Relaxed structures from a DFT study of these cases:
- the reaction Al* + F* + HBr(g) → AlBr* + HF(g) at a top Al atom (originally bonded to 3 F and 3 O) on fluorinated α-Al2O3(0001), with 10.2 F per nm²
- the reaction AlBr* + 2 F* → Al vacancy + AlF2Br(g) at a top Al atom (originally bonded to 3 F and 3 O) on fluorinated α-Al2O3(0001), with 10.2 F per nm²
- the reaction Al* + 3 F* → Al vacancy + AlF3(g) at a top Al atom (originally bonded to 3 F and 3 O) on fluorinated α-Al2O3(0001), with 10.2 F per nm²
- the reaction Al* + 3 F* + HBr(g) → Al vacancy + AlF2Br(g) + HF(g) at a top Al atom (originally bonded to 3 F and 3 O) on fluorinated α-Al2O3(0001), with 10.2 F per nm²
- gaseous AlF2Br
- the reaction Al* + F* + SiBr4(g) → AlBr* + SiFBr3(g) at a top Al atom (originally bonded to 3 F and 3 O) on fluorinated α-Al2O3(0001), with 10.2 F per nm²
- the reaction Al* + 3 F* + SiBr4(g) → Al vacancy + AlF2Br(g) + SiFBr3(g) at a top Al atom (originally bonded to 3 F and 3 O) on fluorinated α-Al2O3(0001), with 10.2 F per nm²
- a top Al atom (originally bonded to 3 F and 3 O) carrying 1 Br (the surface has 1 F fewer) on fluorinated α-Al2O3(0001), with 10.2 F per nm²

They can include metastable forms and reference structures, such as a clean host or a free molecule. Learned potentials proposed many of the starting structures, and made any amorphous part.

A slab (Al56F28O70), relaxed in r2SCAN+rVV10 with the first 42 atoms held:
154
Lattice="12.5758 0 0 -6.2879 10.891 0 0 0 30" pbc="T T F"
F 8.126 1.446 6.001
F 3.639 3.002 6.001
F -0.848 4.56 6
F 7.23 6.113 6.001
F 2.74 7.672 6
F -1.755 9.225 6
F 6.331 10.783 6
Al 0.031 0.167 7.603
Al 8.114 1.724 7.604
Al 3.624 3.28 7.603
Al -0.867 4.836 7.604
Al 7.217 6.391 7.604
Al 2.726 7.947 7.604
Al -1.766 9.503 7.603
F 8.436 0.029 8.319
F 3.944 1.584 8.319
F -0.547 3.14 8.318
F 7.538 4.697 8.318
F 3.046 6.253 8.318
F -1.445 7.808 8.318
F 6.639 9.364 8.318
O 11.106 0.622 8.385
O 1.325 1.072 8.357
O 6.614 2.178 8.385
O 9.409 2.628 8.357
O 2.123 3.734 8.385
O 4.918 4.184 8.357
O -2.368 5.29 8.385
O 0.427 5.74 8.357
O 5.716 6.846 8.385
O -4.065 7.295 8.357
O 1.225 8.402 8.385
O 4.02 8.852 8.357
O -3.267 9.957 8.384
O -0.472 10.407 8.357
Al 5.508 1.033 9.221
Al 1.017 2.589 9.221
Al 9.102 4.145 9.221
Al 4.61 5.701 9.221
Al 0.118 7.257 9.221
Al -4.372 8.813 9.221
Al 3.712 10.369 9.221
Al 2.674 0.478 9.539
Al 10.746 2.034 9.531
Al -2.727 6.692 9.543
Al 5.359 8.242 9.535
Al 0.866 9.807 9.541
Al 6.251 3.583 9.552
Al 1.765 5.134 9.55
O 4.298 0.11 10.478
O 6.814 0.523 10.496
O 9.608 0.902 10.46
O -0.201 1.675 10.451
O 2.328 2.086 10.492
O 5.124 2.452 10.487
O 7.878 3.228 10.461
O 10.413 3.645 10.482
O 0.628 4.014 10.481
O 3.385 4.778 10.47
O 5.915 5.196 10.477
O 8.715 5.571 10.476
O -1.108 6.339 10.473
O 1.418 6.752 10.488
O 4.221 7.122 10.467
O 6.99 7.887 10.459
O -3.061 8.31 10.487
O -0.267 8.687 10.48
O 2.493 9.436 10.465
O 5.02 9.85 10.466
O -4.75 10.239 10.457
Al 0.022 0.015 11.232
Al 8.089 1.577 11.293
Al 3.609 3.13 11.336
Al -0.89 4.686 11.318
Al 7.187 6.228 11.307
Al 2.711 7.767 11.298
Al -1.779 9.351 11.293
Al 0.904 2.611 11.825
Al 8.949 4.183 11.823
Al 4.469 5.686 11.832
Al -0.014 7.246 11.829
Al -4.479 8.792 11.804
Al 3.575 10.34 11.78
Al 5.387 1.057 11.86
O 11.182 0.479 12.544
O 8.386 0.14 12.641
O 1.09 0.951 12.634
O 9.193 2.529 12.603
O 4.701 4.056 12.636
O 0.202 5.605 12.642
O 5.773 6.731 12.62
O 8.307 7.157 12.635
O 1.278 8.303 12.638
O 3.796 8.702 12.639
O 6.581 9.452 12.603
O -3.205 9.858 12.626
O 3.866 1.678 12.68
O 6.705 2.054 12.676
O -0.634 3.232 12.661
O 2.19 3.602 12.666
O 7.441 4.803 12.659
O -2.304 5.144 12.678
O 2.955 6.357 12.666
O -1.52 7.922 12.669
O -0.681 10.292 12.714
Al 10.765 2.063 13.385
Al 5.443 8.305 13.542
Al 0.963 9.902 13.534
Al 2.692 0.562 13.551
Al -2.673 6.783 13.633
Al 6.3 3.673 13.682
Al 1.808 5.202 13.66
Al 6.202 10.809 13.786
Al 8.064 1.629 13.914
Al -0.956 4.665 13.942
Al 7.121 6.241 13.906
Al 2.597 7.776 13.894
Al -1.885 9.328 13.884
Al 3.544 3.124 13.959
F 7.016 0.403 14.711
O 9.65 1.132 14.729
O -0.483 1.462 14.72
F 5.101 2.742 14.742
F 8.71 5.706 14.701
O 6.799 7.793 14.729
O -3.028 8.263 14.749
O 5.074 9.717 14.655
F -2.277 10.815 14.73
O 2.463 1.967 14.818
O 7.73 3.119 14.813
F 0.584 4.253 14.756
O 3.197 4.666 14.784
O 6.003 5.153 14.77
O -1.311 6.209 14.784
O 1.481 6.691 14.758
F 4.164 7.253 14.803
F -0.333 8.849 14.829
O 2.288 9.319 14.792
O -2.012 3.489 14.934
O -4.905 10.594 14.918
Al 3.6 10.332 15.287
Al 4.49 5.558 15.528
Al -0.023 7.126 15.52
Al -4.552 8.822 15.473
Al 1.072 1.409 15.611
Al 8.938 3.968 15.764
Al 10.858 1.919 16.025
F 10.545 0.221 16.759
F 0.048 1.958 16.948
F 9.624 2.648 16.994
F 8.61 4.959 17.038
F 4.415 5.848 17.137
F -0.026 7.383 17.134
F -4.575 9.037 17.106

A slab (Al56BrF27O70), relaxed in r2SCAN+rVV10 with the first 42 atoms held:
154
Lattice="12.5758 0 0 -6.2879 10.891 0 0 0 30" pbc="T T F"
F 8.126 1.446 6.001
F 3.639 3.002 6.001
F -0.848 4.56 6
F 7.23 6.113 6.001
F 2.74 7.672 6
F -1.755 9.225 6
F 6.331 10.783 6
Al 0.031 0.167 7.603
Al 8.114 1.724 7.604
Al 3.624 3.28 7.603
Al -0.867 4.836 7.604
Al 7.217 6.391 7.604
Al 2.726 7.947 7.604
Al -1.766 9.503 7.603
F 8.436 0.029 8.319
F 3.944 1.584 8.319
F -0.547 3.14 8.318
F 7.538 4.697 8.318
F 3.046 6.253 8.318
F -1.445 7.808 8.318
F 6.639 9.364 8.318
O 11.106 0.622 8.385
O 1.325 1.072 8.357
O 6.614 2.178 8.385
O 9.409 2.628 8.357
O 2.123 3.734 8.385
O 4.918 4.184 8.357
O -2.368 5.29 8.385
O 0.427 5.74 8.357
O 5.716 6.846 8.385
O -4.065 7.295 8.357
O 1.225 8.402 8.385
O 4.02 8.852 8.357
O -3.267 9.957 8.384
O -0.472 10.407 8.357
Al 5.508 1.033 9.221
Al 1.017 2.589 9.221
Al 9.102 4.145 9.221
Al 4.61 5.701 9.221
Al 0.118 7.257 9.221
Al -4.372 8.813 9.221
Al 3.712 10.369 9.221
Al 2.668 0.476 9.543
Al 10.75 2.029 9.537
Al 6.247 3.581 9.549
Al 1.769 5.135 9.545
Al -2.728 6.693 9.539
Al 5.358 8.247 9.541
Al 0.869 9.807 9.537
O 4.298 0.106 10.469
O 6.817 0.517 10.487
O 9.612 0.905 10.471
O -0.206 1.671 10.459
O 2.323 2.083 10.49
O 5.12 2.451 10.478
O 7.877 3.231 10.463
O 10.408 3.648 10.487
O 0.629 4.012 10.471
O 3.386 4.78 10.464
O 5.92 5.194 10.479
O 8.712 5.572 10.478
O -1.11 6.336 10.465
O 1.422 6.754 10.483
O 4.222 7.123 10.466
O 6.991 7.886 10.47
O -3.065 8.302 10.489
O -0.267 8.685 10.469
O 2.497 9.442 10.465
O 5.02 9.863 10.484
O -4.753 10.237 10.465
Al 0.028 0.017 11.281
Al 8.082 1.574 11.288
Al 3.604 3.123 11.336
Al -0.88 4.681 11.292
Al 7.185 6.228 11.304
Al 2.714 7.777 11.298
Al -1.781 9.35 11.283
Al 0.903 2.603 11.833
Al 8.948 4.175 11.812
Al 4.46 5.689 11.827
Al 0.002 7.249 11.806
Al -4.491 8.8 11.818
Al 3.59 10.351 11.797
Al 5.372 1.046 11.851
O 11.18 0.5 12.614
O 1.071 0.954 12.646
O 6.695 2.038 12.646
O 9.184 2.524 12.611
O 4.697 4.056 12.619
O 0.195 5.608 12.617
O 5.768 6.735 12.616
O -1.499 7.927 12.642
O 1.283 8.298 12.62
O 3.8 8.704 12.64
O 6.57 9.467 12.623
O -3.195 9.848 12.613
O 8.39 0.14 12.651
O 3.856 1.668 12.66
O -0.632 3.227 12.657
O 2.189 3.609 12.65
O 7.457 4.805 12.692
O -2.332 5.158 12.688
O 2.954 6.359 12.663
O 8.31 7.137 12.663
O -0.676 10.284 12.699
Al 10.757 2.079 13.433
Al 0.958 9.884 13.529
Al 2.674 0.549 13.563
Al 6.248 3.651 13.637
Al -2.627 6.817 13.569
Al 5.435 8.333 13.558
Al 1.815 5.2 13.657
Al 8.051 1.582 13.896
Al -0.921 4.681 13.894
Al 7.069 6.241 13.897
Al 2.598 7.779 13.893
Al -1.878 9.336 13.876
Al 6.209 10.845 13.885
Al 3.506 3.093 13.966
F 6.994 0.388 14.702
F 5.079 2.725 14.717
F 0.587 4.281 14.726
O 1.472 6.693 14.745
O 6.786 7.78 14.724
O -3.01 8.229 14.714
O 5.048 9.729 14.688
F -2.251 10.808 14.724
O 9.649 1.174 14.814
O 2.447 1.931 14.776
O 7.643 3.08 14.755
O 10.539 3.491 14.779
O 3.19 4.655 14.775
O 5.984 5.133 14.763
O -1.33 6.197 14.767
F 4.153 7.243 14.812
F -0.333 8.832 14.809
O 2.276 9.324 14.761
O -4.839 10.514 14.867
O -0.412 1.43 14.975
F 8.627 5.636 15.007
Al 3.564 10.337 15.346
Al 8.934 3.957 15.417
Al 4.473 5.542 15.53
Al -0.032 7.109 15.517
Al -4.533 8.793 15.455
Al 1.229 1.283 15.808
Al 10.866 2.147 16.141
F 9.38 3.165 16.884
F -0.563 2.886 17.095
F 4.473 5.803 17.143
F -0.07 7.378 17.125
F -4.518 8.754 17.094
F 1.388 1.015 17.406
Br 10.306 0.115 17.552

A slab (Al56BrF27O70), relaxed in r2SCAN+rVV10 with the first 42 atoms held:
154
Lattice="12.5758 0 0 -6.2879 10.891 0 0 0 30" pbc="T T F"
F 8.126 1.446 6.001
F 3.639 3.002 6.001
F -0.848 4.56 6
F 7.23 6.113 6.001
F 2.74 7.672 6
F -1.755 9.225 6
F 6.331 10.783 6
Al 0.031 0.167 7.603
Al 8.114 1.724 7.604
Al 3.624 3.28 7.603
Al -0.867 4.836 7.604
Al 7.217 6.391 7.604
Al 2.726 7.947 7.604
Al -1.766 9.503 7.603
F 8.436 0.029 8.319
F 3.944 1.584 8.319
F -0.547 3.14 8.318
F 7.538 4.697 8.318
F 3.046 6.253 8.318
F -1.445 7.808 8.318
F 6.639 9.364 8.318
O 11.106 0.622 8.385
O 1.325 1.072 8.357
O 6.614 2.178 8.385
O 9.409 2.628 8.357
O 2.123 3.734 8.385
O 4.918 4.184 8.357
O -2.368 5.29 8.385
O 0.427 5.74 8.357
O 5.716 6.846 8.385
O -4.065 7.295 8.357
O 1.225 8.402 8.385
O 4.02 8.852 8.357
O -3.267 9.957 8.384
O -0.472 10.407 8.357
Al 5.508 1.033 9.221
Al 1.017 2.589 9.221
Al 9.102 4.145 9.221
Al 4.61 5.701 9.221
Al 0.118 7.257 9.221
Al -4.372 8.813 9.221
Al 3.712 10.369 9.221
Al 2.673 0.477 9.539
Al 10.748 2.034 9.533
Al 6.251 3.583 9.549
Al -2.727 6.692 9.541
Al 5.358 8.243 9.536
Al 0.867 9.806 9.54
Al 1.764 5.134 9.551
O 4.299 0.108 10.474
O 6.816 0.521 10.493
O 9.612 0.902 10.464
O -0.203 1.673 10.458
O 2.326 2.084 10.492
O 5.125 2.452 10.48
O 7.878 3.228 10.458
O 10.414 3.644 10.484
O 0.625 4.012 10.483
O 3.384 4.778 10.467
O 5.915 5.197 10.475
O 8.715 5.572 10.475
O -1.108 6.338 10.472
O 1.419 6.751 10.487
O 4.22 7.123 10.467
O 6.989 7.89 10.46
O -3.062 8.309 10.485
O -0.267 8.685 10.477
O 2.495 9.437 10.464
O 5.02 9.856 10.475
O -4.75 10.241 10.461
Al 0.025 0.016 11.25
Al 8.089 1.577 11.289
Al 3.61 3.127 11.33
Al -0.892 4.687 11.321
Al 7.187 6.228 11.304
Al 2.71 7.77 11.297
Al -1.779 9.349 11.289
Al 0.902 2.61 11.831
Al 8.947 4.183 11.82
Al 4.468 5.688 11.83
Al -0.012 7.241 11.826
Al -4.482 8.794 11.806
Al 3.581 10.345 11.784
Al 5.389 1.052 11.852
O 8.385 0.139 12.637
O 11.186 0.489 12.576
O 1.084 0.955 12.649
O 9.188 2.53 12.601
O 4.701 4.056 12.63
O 0.2 5.601 12.639
O 5.771 6.736 12.618
O 8.306 7.157 12.633
O 1.279 8.299 12.631
O 3.798 8.705 12.643
O 6.58 9.461 12.613
O -3.2 9.853 12.62
O 3.871 1.675 12.663
O 6.702 2.051 12.664
O -0.634 3.223 12.682
O 2.191 3.602 12.662
O 7.437 4.805 12.651
O -2.305 5.139 12.679
O 2.955 6.357 12.664
O -1.518 7.916 12.665
O -0.679 10.286 12.706
Al 10.75 2.073 13.402
Al 2.704 0.557 13.538
Al 5.445 8.311 13.545
Al 0.962 9.897 13.525
Al -2.671 6.779 13.628
Al 6.294 3.674 13.669
Al 1.806 5.197 13.66
Al 6.206 10.82 13.822
Al 8.052 1.627 13.904
Al 3.547 3.121 13.949
Al 7.114 6.241 13.898
Al 2.596 7.77 13.89
Al -1.881 9.32 13.88
Al -0.959 4.658 13.951
F 7.013 0.399 14.705
O 9.646 1.126 14.714
F 5.103 2.739 14.731
F 8.704 5.699 14.695
O 6.799 7.789 14.728
O -3.022 8.253 14.745
O 5.074 9.716 14.672
F -2.26 10.807 14.722
O 2.491 1.947 14.79
O 7.712 3.119 14.794
F 0.583 4.259 14.754
O 3.197 4.661 14.78
O 6.001 5.152 14.762
O -1.314 6.204 14.785
O 1.481 6.687 14.754
F 4.16 7.25 14.81
F -0.333 8.841 14.824
O 2.277 9.312 14.782
O -0.462 1.448 14.851
O 10.536 3.484 14.936
O -4.874 10.57 14.905
Al 3.586 10.32 15.282
Al 4.49 5.552 15.527
Al -0.021 7.12 15.517
Al -4.544 8.809 15.47
Al 1.156 1.362 15.653
Al 8.897 3.986 15.752
Al 10.766 1.915 16.043
F 10.425 0.199 16.781
F 9.479 2.635 16.957
F 8.581 4.979 17.03
F 4.431 5.815 17.141
F -0.019 7.377 17.132
F -4.573 9.023 17.104
Br 0.225 2.136 17.646

A slab (Al56BrF27O70), relaxed in r2SCAN+rVV10 with the first 42 atoms held:
154
Lattice="12.5758 0 0 -6.2879 10.891 0 0 0 30" pbc="T T F"
F 8.126 1.446 6.001
F 3.639 3.002 6.001
F -0.848 4.56 6
F 7.23 6.113 6.001
F 2.74 7.672 6
F -1.755 9.225 6
F 6.331 10.783 6
Al 0.031 0.167 7.603
Al 8.114 1.724 7.604
Al 3.624 3.28 7.603
Al -0.867 4.836 7.604
Al 7.217 6.391 7.604
Al 2.726 7.947 7.604
Al -1.766 9.503 7.603
F 8.436 0.029 8.319
F 3.944 1.584 8.319
F -0.547 3.14 8.318
F 7.538 4.697 8.318
F 3.046 6.253 8.318
F -1.445 7.808 8.318
F 6.639 9.364 8.318
O 11.106 0.622 8.385
O 1.325 1.072 8.357
O 6.614 2.178 8.385
O 9.409 2.628 8.357
O 2.123 3.734 8.385
O 4.918 4.184 8.357
O -2.368 5.29 8.385
O 0.427 5.74 8.357
O 5.716 6.846 8.385
O -4.065 7.295 8.357
O 1.225 8.402 8.385
O 4.02 8.852 8.357
O -3.267 9.957 8.384
O -0.472 10.407 8.357
Al 5.508 1.033 9.221
Al 1.017 2.589 9.221
Al 9.102 4.145 9.221
Al 4.61 5.701 9.221
Al 0.118 7.257 9.221
Al -4.372 8.813 9.221
Al 3.712 10.369 9.221
Al 2.674 0.478 9.539
Al 10.746 2.033 9.533
Al 1.766 5.134 9.548
Al -2.728 6.692 9.541
Al 5.359 8.242 9.535
Al 0.866 9.807 9.541
Al 6.252 3.582 9.552
O 4.298 0.11 10.476
O 6.816 0.522 10.501
O 9.608 0.903 10.465
O -0.202 1.675 10.452
O 2.328 2.086 10.492
O 5.127 2.452 10.487
O 7.88 3.225 10.468
O 10.411 3.643 10.485
O 0.628 4.013 10.479
O 3.386 4.777 10.468
O 5.916 5.196 10.477
O 8.714 5.571 10.475
O -1.109 6.339 10.471
O 1.418 6.75 10.483
O 4.22 7.121 10.464
O 6.989 7.889 10.458
O -3.063 8.311 10.487
O -0.27 8.687 10.477
O 2.492 9.439 10.463
O 5.02 9.853 10.47
O -4.751 10.241 10.458
Al 0.022 0.017 11.239
Al 8.09 1.575 11.306
Al 3.611 3.128 11.334
Al -0.891 4.686 11.312
Al 7.188 6.228 11.305
Al 2.709 7.768 11.29
Al -1.78 9.353 11.291
Al 0.905 2.613 11.824
Al 8.95 4.179 11.826
Al 4.47 5.686 11.829
Al -0.018 7.245 11.823
Al -4.483 8.796 11.804
Al 3.578 10.341 11.783
Al 5.392 1.058 11.861
O 11.179 0.487 12.554
O 1.087 0.955 12.64
O 9.198 2.524 12.625
O 4.704 4.056 12.635
O 0.201 5.604 12.636
O 5.771 6.734 12.617
O 8.303 7.159 12.633
O 1.272 8.297 12.622
O 3.792 8.696 12.629
O 6.579 9.458 12.606
O -3.207 9.861 12.625
O 8.396 0.143 12.657
O 3.869 1.678 12.676
O 6.712 2.05 12.682
O -0.631 3.233 12.661
O 2.192 3.603 12.664
O 7.442 4.804 12.658
O -2.304 5.148 12.671
O 2.953 6.352 12.66
O -1.523 7.924 12.666
O -0.682 10.291 12.713
Al 10.772 2.069 13.397
Al 2.693 0.566 13.549
Al 5.435 8.31 13.538
Al 0.958 9.896 13.525
Al -2.675 6.789 13.626
Al 6.306 3.672 13.681
Al 1.81 5.196 13.657
Al 6.193 10.813 13.799
Al 8.073 1.622 13.941
Al -0.953 4.677 13.929
Al 7.113 6.248 13.901
Al 2.589 7.764 13.877
Al -1.89 9.329 13.885
Al 3.553 3.127 13.954
O 5.05 9.725 14.637
F 7.013 0.397 14.715
O -0.486 1.471 14.742
F 5.107 2.741 14.739
F 0.581 4.252 14.75
F 8.711 5.707 14.692
O 1.476 6.683 14.748
O 6.791 7.8 14.726
O -3.036 8.266 14.747
F -2.279 10.816 14.73
O 9.659 1.119 14.818
O 2.475 1.97 14.808
O 7.733 3.122 14.818
O 3.201 4.667 14.783
O 6.004 5.155 14.765
O -1.315 6.213 14.779
F 4.157 7.253 14.8
F -0.344 8.845 14.827
O 2.256 9.297 14.76
O -2.021 3.507 14.913
O -4.911 10.604 14.927
Al 3.562 10.281 15.31
Al 4.494 5.56 15.529
Al -0.023 7.128 15.515
Al -4.56 8.827 15.474
Al 1.083 1.435 15.608
Al 8.917 4.017 15.758
Al 10.874 2.007 16.037
F 0.127 2.109 16.923
F 9.653 2.777 17.006
F 8.519 5.007 17.016
F 4.438 5.842 17.139
F -0.026 7.377 17.131
F -4.59 9.028 17.109
Br 4.231 10.804 17.499

A slab (Al55F25O70), relaxed in r2SCAN+rVV10 with the first 42 atoms held:
150
Lattice="12.5758 0 0 -6.2879 10.891 0 0 0 30" pbc="T T F"
F 8.126 1.446 6.001
F 3.639 3.002 6.001
F -0.848 4.56 6
F 7.23 6.113 6.001
F 2.74 7.672 6
F -1.755 9.225 6
F 6.331 10.783 6
Al 0.031 0.167 7.603
Al 8.114 1.724 7.604
Al 3.624 3.28 7.603
Al -0.867 4.836 7.604
Al 7.217 6.391 7.604
Al 2.726 7.947 7.604
Al -1.766 9.503 7.603
F 8.436 0.029 8.319
F 3.944 1.584 8.319
F -0.547 3.14 8.318
F 7.538 4.697 8.318
F 3.046 6.253 8.318
F -1.445 7.808 8.318
F 6.639 9.364 8.318
O 11.106 0.622 8.385
O 1.325 1.072 8.357
O 6.614 2.178 8.385
O 9.409 2.628 8.357
O 2.123 3.734 8.385
O 4.918 4.184 8.357
O -2.368 5.29 8.385
O 0.427 5.74 8.357
O 5.716 6.846 8.385
O -4.065 7.295 8.357
O 1.225 8.402 8.385
O 4.02 8.852 8.357
O -3.267 9.957 8.384
O -0.472 10.407 8.357
Al 5.508 1.033 9.221
Al 1.017 2.589 9.221
Al 9.102 4.145 9.221
Al 4.61 5.701 9.221
Al 0.118 7.257 9.221
Al -4.372 8.813 9.221
Al 3.712 10.369 9.221
Al 2.659 0.478 9.54
Al 10.745 2.029 9.543
Al 1.767 5.136 9.539
Al -2.73 6.684 9.54
Al 5.364 8.249 9.541
Al 0.878 9.812 9.539
Al 6.254 3.58 9.554
O -0.214 1.676 10.448
O 4.302 0.108 10.47
O 6.81 0.517 10.509
O 9.609 0.898 10.468
O 2.333 2.088 10.475
O 5.117 2.45 10.484
O 7.875 3.222 10.468
O 10.403 3.641 10.478
O 0.623 4.019 10.468
O 3.387 4.786 10.461
O 5.917 5.197 10.484
O 8.713 5.569 10.47
O -1.092 6.333 10.46
O 1.426 6.756 10.49
O 4.227 7.13 10.471
O 6.994 7.887 10.465
O -3.065 8.304 10.482
O -0.259 8.694 10.477
O 2.499 9.438 10.468
O 5.016 9.862 10.482
O -4.749 10.237 10.475
Al -1.787 9.347 11.227
Al -0.002 0.022 11.304
Al 8.101 1.575 11.323
Al 3.597 3.133 11.31
Al -0.903 4.669 11.304
Al 7.203 6.226 11.307
Al 2.725 7.788 11.296
Al 0.853 2.628 11.807
Al 8.96 4.141 11.836
Al 4.494 5.689 11.821
Al 0.017 7.219 11.804
Al -4.499 8.811 11.821
Al 3.605 10.377 11.799
Al 5.385 1.055 11.855
O 8.376 0.111 12.646
O 1.06 0.978 12.56
O 9.194 2.501 12.632
O 2.188 3.602 12.629
O 4.699 4.041 12.62
O -2.311 5.185 12.628
O 0.225 5.584 12.648
O 2.976 6.363 12.649
O 5.779 6.742 12.62
O -1.502 7.876 12.606
O 1.28 8.286 12.635
O 6.567 9.476 12.611
O -3.137 9.872 12.63
O 11.17 0.48 12.66
O 3.864 1.63 12.69
O 6.694 2.038 12.669
O -0.643 3.246 12.664
O 7.455 4.811 12.671
O 8.32 7.165 12.651
O 3.809 8.725 12.684
O -0.7 10.298 12.782
Al 2.538 0.595 13.483
Al 0.967 9.888 13.541
Al 1.853 5.202 13.588
Al -2.664 6.759 13.602
Al 5.477 8.344 13.567
Al 10.786 2.083 13.699
Al 6.298 3.658 13.669
Al -1.831 9.203 13.763
Al 8.064 1.616 13.93
Al 3.568 3.092 13.925
Al -0.984 4.662 13.888
Al 7.09 6.238 13.904
Al 2.604 7.749 13.896
Al -6.283 10.884 13.948
F 6.98 0.382 14.707
O 2.461 1.952 14.736
F 5.104 2.717 14.729
O 1.482 6.639 14.739
O 6.816 7.779 14.725
O -2.938 8.264 14.734
O -4.675 10.433 14.674
O 9.564 1.118 14.815
O -0.354 1.532 14.771
O 7.685 3.119 14.783
O 10.493 3.583 14.768
F 0.601 4.109 14.798
O 3.187 4.637 14.753
O 5.979 5.141 14.757
F 8.683 5.714 14.805
O -1.288 6.203 14.751
F 4.155 7.241 14.814
F -0.337 8.84 14.806
O 2.263 9.28 14.785
O 5.135 9.738 14.777
Al 3.573 10.357 15.035
Al -4.503 8.829 15.42
Al 0.957 2.392 15.522
Al 8.987 3.988 15.542
Al 4.47 5.536 15.528
Al -0.01 7.1 15.52
F 0.939 2.671 17.129
F 8.96 4.26 17.149
F 4.399 5.815 17.133
F -0.003 7.422 17.116
F -4.496 8.879 17.06

A slab (Al55F25O70), relaxed in r2SCAN+rVV10 with the first 42 atoms held:
150
Lattice="12.5758 0 0 -6.2879 10.891 0 0 0 30" pbc="T T F"
F 8.126 1.446 6.001
F 3.639 3.002 6.001
F -0.848 4.56 6
F 7.23 6.113 6.001
F 2.74 7.672 6
F -1.755 9.225 6
F 6.331 10.783 6
Al 0.031 0.167 7.603
Al 8.114 1.724 7.604
Al 3.624 3.28 7.603
Al -0.867 4.836 7.604
Al 7.217 6.391 7.604
Al 2.726 7.947 7.604
Al -1.766 9.503 7.603
F 8.436 0.029 8.319
F 3.944 1.584 8.319
F -0.547 3.14 8.318
F 7.538 4.697 8.318
F 3.046 6.253 8.318
F -1.445 7.808 8.318
F 6.639 9.364 8.318
O 11.106 0.622 8.385
O 1.325 1.072 8.357
O 6.614 2.178 8.385
O 9.409 2.628 8.357
O 2.123 3.734 8.385
O 4.918 4.184 8.357
O -2.368 5.29 8.385
O 0.427 5.74 8.357
O 5.716 6.846 8.385
O -4.065 7.295 8.357
O 1.225 8.402 8.385
O 4.02 8.852 8.357
O -3.267 9.957 8.384
O -0.472 10.407 8.357
Al 5.508 1.033 9.221
Al 1.017 2.589 9.221
Al 9.102 4.145 9.221
Al 4.61 5.701 9.221
Al 0.118 7.257 9.221
Al -4.372 8.813 9.221
Al 3.712 10.369 9.221
Al 2.659 0.48 9.541
Al 10.744 2.027 9.542
Al 1.767 5.137 9.54
Al -2.727 6.683 9.54
Al 5.358 8.249 9.541
Al 0.883 9.814 9.538
Al 6.253 3.577 9.554
O -0.208 1.682 10.441
O 4.292 0.101 10.481
O 6.801 0.521 10.501
O 9.612 0.899 10.46
O 2.333 2.086 10.475
O 5.114 2.448 10.482
O 7.874 3.227 10.465
O 10.402 3.646 10.475
O 0.624 4.021 10.469
O 3.386 4.783 10.461
O 5.914 5.194 10.484
O 8.711 5.58 10.479
O -1.095 6.335 10.464
O 1.426 6.754 10.488
O 4.229 7.122 10.467
O 6.999 7.881 10.471
O -3.067 8.311 10.498
O -0.26 8.691 10.474
O 2.499 9.439 10.458
O 5.029 9.855 10.479
O -4.749 10.235 10.485
Al -1.77 9.347 11.231
Al -0.012 0.034 11.305
Al 8.102 1.57 11.323
Al 3.596 3.132 11.309
Al -0.901 4.664 11.305
Al 7.191 6.219 11.304
Al 2.726 7.793 11.297
Al 0.847 2.629 11.811
Al 8.96 4.133 11.831
Al 4.484 5.69 11.825
Al 0.026 7.216 11.805
Al -4.501 8.813 11.793
Al 3.6 10.381 11.824
Al 5.392 1.055 11.857
O 8.357 0.13 12.599
O 11.196 0.488 12.615
O 1.059 0.974 12.562
O 9.193 2.508 12.622
O 2.186 3.601 12.633
O 4.698 4.04 12.621
O -2.312 5.178 12.622
O 0.224 5.583 12.649
O 5.78 6.746 12.63
O -1.508 7.872 12.616
O 1.273 8.284 12.627
O 3.8 8.705 12.635
O 3.864 1.63 12.688
O 6.692 2.043 12.667
O -0.648 3.245 12.664
O 7.455 4.817 12.665
O 2.974 6.362 12.653
O 8.324 7.199 12.707
O 6.596 9.45 12.656
O -3.155 9.867 12.699
O -0.69 10.287 12.773
Al 2.531 0.623 13.477
Al 1.024 9.899 13.547
Al 1.857 5.214 13.586
Al -2.644 6.725 13.587
Al 5.401 8.361 13.569
Al 10.755 2.058 13.717
Al 6.3 3.631 13.67
Al -1.78 9.206 13.77
Al 8.091 1.589 13.939
Al 3.567 3.099 13.924
Al -0.98 4.644 13.889
Al 7.071 6.203 13.898
Al 2.598 7.782 13.907
Al 12.495 0.002 13.95
F 6.961 0.387 14.69
O 2.46 1.953 14.737
F 5.097 2.705 14.73
O -1.287 6.199 14.741
O 1.485 6.642 14.742
O 2.285 9.31 14.741
O 5.082 9.74 14.727
O -4.717 10.482 14.738
O 9.582 1.066 14.755
O -0.354 1.55 14.765
O 7.689 3.106 14.78
O 10.489 3.583 14.774
F 0.598 4.115 14.807
O 3.18 4.635 14.758
O 5.972 5.119 14.757
F 8.682 5.72 14.791
F 4.161 7.232 14.799
O 6.771 7.729 14.791
O -2.9 8.277 14.795
F -0.346 8.827 14.836
Al -4.519 8.816 14.993
Al 0.951 2.405 15.519
Al 4.464 5.532 15.528
Al -0.003 7.089 15.528
Al 3.565 10.353 15.453
Al 8.984 3.966 15.551
F 0.976 2.666 17.129
F 8.935 4.353 17.135
F 4.435 5.802 17.135
F -0.089 7.357 17.131
F 3.596 10.305 17.095
